| Formula | Space group | System | Method | Remark | Result | measured |
|---|---|---|---|---|---|---|
| C$_{14}$H$_{10}$Br$_{2}$ | P2$_{1}$/c, no. 14 | - | r2SCAN+D3(BJ) | - | directionally averaged hole effective mass (harmonic mean) 5.056 m0 | - |
| Cd4Se3Te | Cm | - | vdW-DF-cx | - | directionally averaged hole effective mass (harmonic mean) 0.185 m0 | - |
| AlB$_{5}$N$_{5}$As | P-6m2, no. 187 | - | HLE17 | - | directionally averaged hole effective mass (harmonic mean) 0.107 m0; median of the optical transition energies 3.524 eV | - |
| C$_{8}$H$_{6}$I$_{4}$ | P-1, no. 2 | at 1.5 GPa | rVV10 | - | directionally averaged hole effective mass (harmonic mean) 0.916 m0 | - |
| C$_{10}$H$_{8}$BrN$_{3}$O$_{2}$ | P2$_{1}$/m, no. 11 | (001) in-plane biaxial strain of +2%, no out-of-plane cell relaxation | HSE06+D3(BJ) | doubtful: the k-points may have missed a band edge, or a crossing of bands | directionally averaged hole effective mass (harmonic mean) 4.828 m0 | - |
| ordered BiSbS$_{0.5}$Te$_{2.5}$ | R3m, no. 160 | ε_[11-20] = +1%, uniaxial | r2SCAN+D3(BJ) | - | directionally averaged hole effective mass (harmonic mean) 0.302 m0; E(ε) − E(0) 0.533 meV/atom; uniaxial stress (+ tensile, − compressive) 0.540 GPa | - |
| V$_{2}$CuO$_{6}$ | Amm2, no. 38 | - | DFT-r2SCAN | doubtful | directionally averaged hole effective mass (harmonic mean) 3.756 m0 | - |
| HMnOI | Pmc2$_{1}$, no. 26 | (010) in-plane biaxial strain of -3%, no out-of-plane cell relaxation | DFT-r2SCAN | - | directionally averaged hole effective mass (harmonic mean) 0.499 m0; largest single-site spin moment (m$_{max}$) 4.503 μB; mean in-plane stress σ$_{∥}$ (positive = tensile) -3.372 GPa | - |
| C$_{13}$H$_{10}$N$_{4}$O$_{5}$ | C2, no. 5 | - | r2SCAN+D3(BJ) | doubtful | directionally averaged hole effective mass (harmonic mean) 3.640 m0 | - |
| In$_{2}$Si$_{2}$O$_{7}$ | Fd-3m, no. 227 | - | SCAN+rVV10 | - | directionally averaged hole effective mass (harmonic mean) 1.612 m0 | - |
| TaSn$_{2}$ScO$_{6}$ | Fm-3m, no. 225 | - | DFT-PBEsol | - | directionally averaged hole effective mass (harmonic mean) 0.372 m0 | - |
| NaCl$_{3}$ | R-3m, no. 166 | ε_[1-100] = +0.5%, uniaxial | DFT-PBEsol | doubtful | directionally averaged hole effective mass (harmonic mean) 2.342 m0 | - |
| AlN | Fm-3m | -1% uniaxial strain along [110] | SCAN+rVV10 | - | directionally averaged hole effective mass (harmonic mean) 0.581 m0; E(ε) − E(0) 1.676 meV/atom; uniaxial stress (+ tensile, − compressive) -6.210 GPa | - |
| Ta$_{2}$O$_{5}$ | C2/m, no. 12 | - | rVV10 | doubtful | directionally averaged hole effective mass (harmonic mean) 2.157 m0 | - |
| ordered HfSn$_{0.5}$Ge$_{0.5}$O$_{4}$ | Pmmn, no. 59 | - | DFT-PBEsol | - | directionally averaged hole effective mass (harmonic mean) 1.694 m0; ΔE vs. Immm order 27.76 meV/atom | - |
| delafossite ScCuO2 | R-3m | +3% biaxial strain in the (0001) plane | DFT-HSE06 | doubtful | directionally averaged hole effective mass (harmonic mean) 3.244 m0 | - |
| C$_{16}$H$_{6}$Cl$_{2}$N$_{4}$ | P2$_{1}$/c, no. 14 | - | DFT-r2SCAN | doubtful | directionally averaged hole effective mass (harmonic mean) 3.147 m0 | - |
| AgCN | R3m, no. 160 | (11-20) in-plane biaxial strain of +1%, no out-of-plane cell relaxation | mTASK | - | directionally averaged hole effective mass (harmonic mean) 1.924 m0 | - |
| InScMgSiO$_{6}$ | R3, no. 146 | - | BEEF-vdW | doubtful | directionally averaged hole effective mass (harmonic mean) 3.052 m0 | - |
| KTlS | Pnma, no. 62 | - | DFT-r2SCAN | - | directionally averaged hole effective mass (harmonic mean) 1.879 m0; G$_{VRH}$ 7.48 GPa; E$_{VRH}$ 19.48 GPa; ν$_{VRH}$ 0.302; isotropic aggregate V$_{P}$ 2.296 km s⁻¹ | - |
| 87R-SiC | R3m, no. 160 | +1.6% (0001) biaxial strain | DFT-r2SCAN | doubtful: the result may have an error that comes from the set-up or the analysis | directionally averaged hole effective mass (harmonic mean) 0.574 m0 | unstrained SiC (phase not stated): hole mass 1 m_e (mean value) |
| NbNaO$_{3}$ | P4mm, no. 99 | +3.6% shear deformation between [001] and [110] | DFT-r2SCAN | doubtful | directionally averaged hole effective mass (harmonic mean) 1.579 m0 | - |
| TlHgRbCl$_{6}$ | P312, no. 149 | using the CsHgTlCl$_{6}$ cell parameters | r2SCAN+SOC | doubtful | directionally averaged hole effective mass (harmonic mean) 5.017 m0 | - |
| HfSr$_{2}$Se$_{4}$ | P2$_{1}$/m, no. 11 | using the Ba$_{2}$HfSe$_{4}$ cell parameters | DFT-PBEsol | - | directionally averaged hole effective mass (harmonic mean) 1.099 m0 | - |
| TaO$_{2}$ | I4$_{1}$/a, no. 88 | +1.5% shear deformation between [110] and [001] | HSEsol | - | directionally averaged hole effective mass (harmonic mean) 2.451 m0; E(ε) − E(0) 0.858 meV/atom; tangential stress 1.588 GPa | - |
| UBi2O6 | P-3m1 | - | DFT-r2SCAN | - | directionally averaged hole effective mass (harmonic mean) 1.407 m0 | - |
| V$_{2}$CaO$_{6}$ | P-31m, no. 162 | - | DFT-PBEsol | - | directionally averaged hole effective mass (harmonic mean) 1.420 m0 | - |
| HgPb$_{5}$S$_{6}$ | C2/m, no. 12 | -0.8% (001) biaxial strain | DFT-PBEsol | doubtful | directionally averaged hole effective mass (harmonic mean) 0.325 m0 | - |
| CdRbCl$_{2}$Br | P4/mmm, no. 123 | ε_[001] = +1%, uniaxial | EV93 | doubtful | directionally averaged hole effective mass (harmonic mean) 0.645 m0 | - |
| InCsTe$_{2}$ | Ama2, no. 40 | - | DFT-PBEsol | - | directionally averaged hole effective mass (harmonic mean) 0.423 m0 | - |
| C$_{2}$H$_{8}$CdN$_{2}$O$_{4}$Te$_{2}$ | P2$_{1}$/c, no. 14 | at 8 GPa | rVV10 | - | directionally averaged hole effective mass (harmonic mean) 1.378 m0 | - |
| BiGaIr2Nb2 | I-42d | - | DFT-PBEsol | - | directionally averaged hole effective mass (harmonic mean) 0.464 m0; G$_{VRH}$ 65.47 GPa; E$_{VRH}$ 175.0 GPa; C$_{11}$ 255.3 GPa; C$_{12}$ 141.8 GPa | - |